Simulation summary

Within DFT-HSE06, an O atom (bonded to 1 H at 0.97 Å, 1 Zn at 2.03 Å and 2 In at 2.12 to 2.33 Å; bonded to the added H; 5.4 Å into the amorphous InGaZnO4 from the interface) at Al on Ga's site with added H (charge +1; 6.1 Å into the amorphous InGaZnO4 from the interface) in a stack of amorphous HfO2 on amorphous InGaZnO4 (remark: one small model of the interface) is found to have an intrinsic-atomic-orbital (IAO) charge of O (ground state) of -0.85 e.
An O atom (bonded to 2 Si at 1.64 Å with an angle of 133°; 2.9 Å from the defect's centre; 0.2 Å into the amorphous SiO2 from the interface) at a regular Si-Si bond with added F (charge +1; 1.2 Å into the Si from the interface) in a stack of SiO$_{2}$/Si(001) structure after nitridation was studied in DFT-HSE06 (remark: one small model of the interface), where its intrinsic-atomic-orbital (IAO) charge of O (ground state) equals -0.90 e.
Within DFT-HSE06, an O atom (bonded to 3 Al at 1.73 to 1.93 Å; 2.2 Å from the defect's centre; 2.3 Å into the amorphous Al2O3 from the interface) at an O vacancy (charge +2; 0.4 Å into the amorphous Al2O3 from the interface) in a stack of amorphous Al$_{2}$O$_{3}$ film on amorphous InGaZnO$_{4}$ (remark: one small model of the interface; includes a wider rearrangement of the stack; atoms move off their sites) is found to have an intrinsic-atomic-orbital (IAO) charge of O (ground state) of -0.89 e.
Within DFT-HSE06, an O atom (bonded to 3 Hf at 2.01 to 2.16 Å; 5.9 Å into the amorphous HfO2 from the interface) in a stack of amorphous HfO$_{2}$ film on amorphous InGa$_{3}$Zn$_{2}$O$_{8}$ (remark: one small model of the interface) is found to have an intrinsic-atomic-orbital (IAO) charge of O (ground state) of -0.76 e.
Within DFT-HSE06, an O atom (bonded to 1 Al at 1.70 Å and 1 Ga at 1.79 Å with an angle of 121°; 0.4 Å into the GaAs from the interface) in a stack of Al$_{2}$O$_{3}$-covered, gallium-terminated GaAs(001) (remark: one small model of the interface) is found to have an intrinsic-atomic-orbital (IAO) charge of O (ground state) of -0.91 e.
An O atom (bonded to 2 Al at 1.81 to 1.84 Å and 1 Hf at 2.10 Å; 0.5 Å into the amorphous HfO2 from the interface) in a stack of amorphous HfO$_{2}$ film on amorphous Al$_{2}$O$_{3}$ was studied in DFT-HSE06 (remark: one small model of the interface), where its intrinsic-atomic-orbital (IAO) charge of O (ground state) equals -0.86 e.
Within DFT-HSE06, an O atom (bonded to 4 Al at 1.79 to 2.14 Å; 3.9 Å into the amorphous Al2O3 from the interface) in a stack of Si(001)–Al$_{2}$O$_{3}$ interface (remark: one small model of the interface) is found to have an intrinsic-atomic-orbital (IAO) charge of O (ground state) of -0.87 e.
An O atom (bonded to 1 H at 0.98 Å, 1 Ga at 1.99 Å, 1 Zn at 2.17 Å and 1 In at 2.44 Å; bonded to the added H; 4.0 Å into the amorphous InGa3Zn2O8 from the interface) at Hf on Ga's site with added H (charge +2; 2.5 Å into the amorphous InGa3Zn2O8 from the interface) in a stack of amorphous Al$_{2}$O$_{3}$ film on amorphous InGa$_{3}$Zn$_{2}$O$_{8}$ was studied in DFT-HSE06 (remark: one small model of the interface; includes a wider rearrangement of the stack), where its intrinsic-atomic-orbital (IAO) charge of O (ground state) equals -0.84 e.
Within DFT-HSE06, an O atom (bonded to 2 Si at 1.62 Å with an angle of 146°; 2.5 Å into the amorphous SiO2 from the Si/SiO2 interface at the channel's upper face) in a stack of HfO$_{2}$/SiO$_{2}$ bilayer on (001) silicon (remark: one small model of the interface) is found to have an intrinsic-atomic-orbital (IAO) charge of O (ground state) of -0.92 e.
An O atom (bonded to 4 Sn at 2.19 to 2.25 Å; 2.9 Å into the SnO from the interface) in a stack of a-Al$_{2}$O$_{3}$/SnO(001) heterostructure was studied in HSE06 on HSE06+D3(BJ) geometries (remark: one small model of the interface), where its intrinsic-atomic-orbital (IAO) charge of O (ground state) equals -0.84 e.
Within DFT-HSE06, an O atom (bonded to 1 Si at 1.64 Å and 1 Zr at 1.96 Å with an angle of 128°; 2.0 Å into the amorphous SiO2 from the SiO2/ZrO2 interface nearest the channel's upper face) in a stack of ZrO$_{2}$/SiO$_{2}$ bilayer on (001) silicon (remark: one small model of the interface) is found to have an intrinsic-atomic-orbital (IAO) charge of O (ground state) of -0.84 e.
An O atom (bonded to 3 Al at 1.78 to 1.82 Å; 0.4 Å into the amorphous Al2O3 from the interface) in a stack of amorphous Al$_{2}$O$_{3}$ film on amorphous Si$_{3}$N$_{4}$ was studied in DFT-HSE06 (remark: one small model of the interface), where its intrinsic-atomic-orbital (IAO) charge of O (ground state) equals -0.89 e.
An O atom (bonded to 1 H at 0.96 Å, 1 Si at 1.71 Å and 1 Hf at 2.24 Å; bonded to the added H; 1.8 Å into the amorphous SiO2 from the interface) at interstitial H (charge +1; 2.3 Å into the amorphous SiO2 from the interface) in a stack of amorphous HfO$_{2}$ film on amorphous SiO$_{2}$ was studied in DFT-HSE06 (remark: one small model of the interface; includes a wider rearrangement of the stack; atoms move off their sites), where its intrinsic-atomic-orbital (IAO) charge of O (ground state) equals -0.78 e.
Within DFT-HSE06, an O atom (bonded to 3 Al at 1.75 to 2.14 Å; 3.6 Å from the defect's centre; 1.2 Å into the amorphous Al2O3 from the interface) at interstitial H (charge -1; 0.5 Å into the amorphous Al2O3 from the interface) in a stack of amorphous Al2O3 on amorphous SiO2 (remark: one small model of the interface; includes a wider rearrangement of the stack) is found to have an intrinsic-atomic-orbital (IAO) charge of O (ground state) of -0.91 e.
An O atom (bonded to 4 Hf at 2.07 to 2.28 Å; 4.8 Å into the amorphous HfO2 from the interface at the Ga face (0001) of GaN) in a stack of HfO$_{2}$ on (0001) GaN was studied in DFT-HSE06 (remark: one small model of the interface), where its intrinsic-atomic-orbital (IAO) charge of O (ground state) equals -0.76 e.
An O atom (bonded to 2 Si at 1.67 to 1.70 Å, 1 Zr at 2.48 Å and 1 Hf at 2.53 Å; 0.3 Å into the amorphous SiO2 from the interface) in a stack of amorphous SiO$_{2}$ with an orthorhombic Hf$_{0.5}$Zr$_{0.5}$O$_{2}$(100) overlayer was studied in DFT-HSE06 (remark: one small model of the interface; the alloy is an ordered stand-in), where its intrinsic-atomic-orbital (IAO) charge of O (ground state) equals -0.88 e.
Within HSE06 on HSE06+D3(BJ) geometries, an O atom (bonded to 1 O at 1.46 Å and 3 Hf at 2.21 to 2.38 Å; 1.5 Å from the defect's centre; 2.7 Å into the amorphous HfO2 from the interface) at an O dangling bond (backed by two Hf) (charge +1; 1.8 Å into the amorphous HfO2 from the interface) in a stack of amorphous HfO$_{2}$ on single-layer MoS$_{2}$ (remark: one small model of the interface) is found to have an intrinsic-atomic-orbital (IAO) charge of O (ground state) of -0.44 e.
Within DFT-HSE06, an O atom (bonded to 2 Al at 1.75 to 1.84 Å and 1 In at 2.23 Å; 1.3 Å into the amorphous Al2O3 from the interface) in a stack of amorphous Al$_{2}$O$_{3}$ film on amorphous InGaZn$_{4}$O$_{7}$ (remark: one small model of the interface) is found to have an intrinsic-atomic-orbital (IAO) charge of O (ground state) of -0.89 e.
Within DFT-HSE06, an O atom (bonded to 2 Si at 1.62 to 1.65 Å with an angle of 133°; 1.6 Å from the defect's centre; 3.0 Å into the amorphous SiO2 from the interface) at a Si dangling bond (backed by three O) (charge 0; spin moment 1 μB; 3.6 Å into the amorphous SiO2 from the interface) in a stack of SiO$_{2}$ on the (001) surface of Si$_{0.75}$Ge$_{0.25}$ constrained in plane to the silicon lattice (remark: one small model of the interface; the alloy is an ordered stand-in) is found to have an intrinsic-atomic-orbital (IAO) charge of O (ground state) of -0.91 e.
Within DFT-HSE06, an O atom (bonded to 2 Si at 1.63 to 1.64 Å with an angle of 129°; 6.1 Å into the amorphous SiO2 from the interface) in a stack of amorphous ZrO$_{2}$ film on amorphous SiO$_{2}$ (remark: one small model of the interface) is found to have an intrinsic-atomic-orbital (IAO) charge of O (ground state) of -0.93 e.
An O atom (bonded to 2 Si at 1.64 to 1.65 Å with an angle of 127°; 5.4 Å into the amorphous SiO2 from the interface) in a stack of SiO$_{2}$/4H-SiC(1-100) interface was studied in DFT-HSE06 (remark: one small model of the interface), where its intrinsic-atomic-orbital (IAO) charge of O (ground state) equals -0.93 e.
Within DFT-HSE06, an O atom (bonded to 2 Al at 1.71 to 1.73 Å with an angle of 140°; 1.5 Å into the amorphous Al2O3 from the interface at the N face (000-1) of Al0.25Ga0.75N) in a stack of Al$_{2}$O$_{3}$ on (0001) Al$_{0.25}$Ga$_{0.75}$N (remark: one small model of the interface; the glass has partly ordered) is found to have an intrinsic-atomic-orbital (IAO) charge of O (ground state) of -0.95 e.
An O atom (bonded to 1 Si at 1.67 Å, 1 Ga at 1.87 Å and 1 In at 2.45 Å; at the interface) in a stack of amorphous SiO$_{2}$ film on amorphous InGaZnO$_{4}$ was studied in DFT-HSE06 (remark: one small model of the interface), where its intrinsic-atomic-orbital (IAO) charge of O (ground state) equals -0.88 e.
Within DFT-HSE06, an O atom (bonded to 1 C at 1.42 Å and 1 Al at 1.69 Å with an angle of 164°; 0.5 Å into the amorphous Al2O3 from the interface at the C face (000-1) of 4H-SiC) in a stack of Al2O3 on 4H-SiC(0001) (remark: one small model of the interface) is found to have an intrinsic-atomic-orbital (IAO) charge of O (ground state) of -0.68 e.